| Crystal | Symmetry | Theory | Remark | Energy of mixing from La3Zn2Sn2 and La3Cd2Sn2 in the Immm structure [meV/atom] |
|---|---|---|---|---|
| CdLa3Sn2Zn | Imm2 | DFT-r2SCAN | doubtful: the cell and its end members may not have kept one structure | 2.223 |